{"compound": "K", "space_group": "Im-3m", "method": "r2SCAN meta-GGA", "density of states within about 0.2 eV of the Fermi energy [states/eV per atom]": 0.684, "mean carrier speed at the Fermi energy [10⁵ m/s]": 9.042}
{"compound": "(111)-oriented face-centered cubic ruthenium metal surface", "system": "8.7 Å thick film", "method": "DFT (PBEsol)", "density of states within about 0.2 eV of the Fermi energy [states/eV per atom]": 1.619}
{"compound": "Nb2AsP", "space_group": "Imm2", "method": "DFT (PBE)", "remark": "doubtful", "density of states within about 0.2 eV of the Fermi energy [states/eV per atom]": 0.182, "mean carrier speed at the Fermi energy [10⁵ m/s]": 3.077}
{"compound": "FeB-type hafnium monosilicide", "space_group": "Pnma", "method": "DFT (PBEsol)", "density of states within about 0.2 eV of the Fermi energy [states/eV per atom]": 0.216}
{"compound": "GeGa2Te4", "space_group": "R3m", "system": "freestanding sheet, number of layers: 2", "method": "vdW-DF-C09", "density of states within about 0.2 eV of the Fermi energy [states/eV per atom]": 0.272}
{"compound": "NbMo", "space_group": "Cmmm", "method": "DFT (PBEsol)", "density of states within about 0.2 eV of the Fermi energy [states/eV per atom]": 0.603, "mean carrier speed at the Fermi energy [10⁵ m/s]": 7.928}
{"compound": "Ti4NbN5", "space_group": "Immm", "system": "(001) surface, 15.0 Å film", "method": "DFT (PBEsol)", "density of states within about 0.2 eV of the Fermi energy [states/eV per atom]": 0.422}
{"compound": "Th2Ag", "system": "slab model of the (101) surface, roughly 9 Å in thickness, outermost Ag sites occupied by Au", "method": "r2SCAN meta-GGA", "density of states within about 0.2 eV of the Fermi energy [states/eV per atom]": 1.208}
{"compound": "Ni2GeSi", "space_group": "P21", "method": "r2SCAN+rVV10", "density of states within about 0.2 eV of the Fermi energy [states/eV per atom]": 0.333}
{"compound": "TiAl2", "space_group": "Cmmm", "method": "AM05", "density of states within about 0.2 eV of the Fermi energy [states/eV per atom]": 0.430}
{"compound": "HfTaS2Te2", "space_group": "P2/m", "system": "freestanding sheet, number of layers: 2", "method": "optB86b-vdW", "density of states within about 0.2 eV of the Fermi energy [states/eV per atom]": 0.510}
{"compound": "gamma-molybdenum monocarbide", "space_group": "P-6m2", "method": "rSCAN", "density of states within about 0.2 eV of the Fermi energy [states/eV per atom]": 0.202, "mean carrier speed at the Fermi energy [10⁵ m/s]": 5.716}
{"compound": "TaMn2Al", "space_group": "Fm-3m", "system": "(110) surface, 6.3 Å film", "method": "DFT (PBEsol)", "density of states within about 0.2 eV of the Fermi energy [states/eV per atom]": 0.941, "spin polarization around the Fermi energy [%]": -31.99, "highest spin magnetic moment among all atomic sites [Bohr magnetons]": 2.196}
{"compound": "(110)-oriented MnFe2Co surface", "space_group": "P4mm", "system": "5.9 Å thick film", "method": "DFT (PBEsol)", "density of states within about 0.2 eV of the Fermi energy [states/eV per atom]": 1.334, "spin polarization around the Fermi energy [%]": 9.18, "highest spin magnetic moment among all atomic sites [Bohr magnetons]": 2.926}
{"compound": "Al", "system": "(111) film, about 9 Å thick, with In for the outermost Al", "method": "revPBE", "remark": "doubtful", "density of states within about 0.2 eV of the Fermi energy [states/eV per atom]": 0.357}
{"compound": "(100)-oriented Cu3Sn surface", "space_group": "Pmmn", "system": "8.7 Å thick film", "method": "revPBE", "density of states within about 0.2 eV of the Fermi energy [states/eV per atom]": 0.312}
{"compound": "(010)-oriented IrNiSi2 surface", "space_group": "Pmc21", "system": "12.0 Å thick film", "method": "DFT (PBE)", "density of states within about 0.2 eV of the Fermi energy [states/eV per atom]": 0.363}
{"compound": "tungsten diarsenide (WAs2)", "space_group": "C2/m", "system": "(100) face, 4.0 Å thick film", "method": "DFT (PBE)", "density of states within about 0.2 eV of the Fermi energy [states/eV per atom]": 0.601}
{"compound": "(010)-oriented WMn2B4 surface", "space_group": "Immm", "system": "7.7 Å thick film", "method": "DFT (PBEsol)", "density of states within about 0.2 eV of the Fermi energy [states/eV per atom]": 0.467, "spin polarization around the Fermi energy [%]": 1.84, "highest spin magnetic moment among all atomic sites [Bohr magnetons]": 3.170}
{"compound": "PtNiSi2", "space_group": "P4mm", "method": "r2SCAN meta-GGA", "density of states within about 0.2 eV of the Fermi energy [states/eV per atom]": 0.245, "mean carrier speed at the Fermi energy [10⁵ m/s]": 5.873}
{"compound": "NaBi", "system": "slab model of the (110) surface, approx. thickness: 7 Å, orientation: {100} (parent cubic basis)", "method": "DFT (PBE)", "density of states within about 0.2 eV of the Fermi energy [states/eV per atom]": 0.918}
{"compound": "titanium disilicide (TiSi2)", "system": "slab model of the (001) surface, roughly 7 Å in thickness, outermost Si sites occupied by V", "method": "DFT (PBEsol)", "density of states within about 0.2 eV of the Fermi energy [states/eV per atom]": 1.235, "spin polarization around the Fermi energy [%]": -12.50, "highest spin magnetic moment among all atomic sites [Bohr magnetons]": 1.067}
{"compound": "(010)-oriented CoAgCu surface", "space_group": "P21/m", "system": "4.0 Å thick film", "method": "DFT (PBE)", "density of states within about 0.2 eV of the Fermi energy [states/eV per atom]": 0.873, "spin polarization around the Fermi energy [%]": -59.96, "highest spin magnetic moment among all atomic sites [Bohr magnetons]": 1.909}
{"compound": "(110)-oriented Heusler LiAg2Sn surface", "system": "4.6 Å thick film", "method": "DFT (PBEsol)", "density of states within about 0.2 eV of the Fermi energy [states/eV per atom]": 0.343}